According to r²SCAN, Ti15MnC13 (R3m) has a ΔH$_{f}$ of -0.90 eV atom⁻¹. At the r²SCAN level, Pd$_{5}$Ni (P-6m2, hexagonal) shows a shear modulus of 61 GPa and a Young's modulus (Y) of 165 GPa. At the r²SCAN level, MoZn$_{2}$YO$_{6}$ (C2/m, monoclinic) shows a net magnetic moment μ of 0.00 μ_B/atom. According to r²SCAN, CuLa$_{2}$SiN$_{4}$ (P-1, triclinic) has an atomic volume of 15.2 Å3/atom. At the r²SCAN level, the Al$_{2}$GeO$_{5}$(10-1) surface (C2/c, monoclinic) (remark: may be polar) shows a γ$_{surf}$ of 2.36 J/m^2. According to r²SCAN, NiGe4 (P3121) has an atomic volume of 16.7 Å3/atom. At the r²SCAN level, In$_{2}$B$_{3}$ (P2$_{1}$/m, monoclinic) shows an atomic volume of 15.3 Å3/atom. According to HSEsol, CsTaTe3 (#186) has a net magnetic moment μ of 0.00 μ_B/atom. At the r2SCAN+U level, the Cr$_{7}$AlO$_{12}$(0001) surface (P3, trigonal) shows a γ$_{surf}$ of 1.72 J/m^2. According to r²SCAN, NbRuIn$_{2}$O$_{8}$ (P2/c, monoclinic) has a mass per unit volume of 6.42 g/cm3 and a cohesive energy E$_{c}$ of 5.29 eV atom⁻¹. According to r2SCAN+rVV10, Y4AuTe3 (Cmmm) has a net magnetic moment μ of 0.00 μ_B/atom. According to r²SCAN, orthorhombic FeMnP (Pnma, orthorhombic) has a ΔH$_{f}$ of -0.50 eV atom⁻¹. At the r2SCAN+U+rVV10 level, VYI$_{5}$ (P2/c, monoclinic) shows a mass per unit volume of 4.85 g/cm3. At the r²SCAN level, niobium trifluoride (Ibam, orthorhombic) shows an atomic volume of 17.4 Å3/atom. At the r2SCAN+U level, W$_{2}$NiO$_{6}$ (C2/m, monoclinic) shows a net magnetic moment μ of 0.00 μ_B/atom. According to r²SCAN, the In$_{2}$SrLi$_{2}$Ge$_{2}$(10-17) surface (R-3m, rhombohedral) has a WF of 3.95 eV.